acid ionization of [GeF2(OH)2(H2O)2] to [GeF2(OH)3]⁻ and H⁺ with loss of H2O in aqueous solution | ωB97M-V/SMD//B3LYP-D4 with 12 explicit outer waters (remark: this method missed its lab check; the method's mean absolute error on like measurements is 1.6 log units) | −log K_a at 25 °C: 1.8 | standard reaction Gibbs energy at 25 °C: 10.1 kJ/mol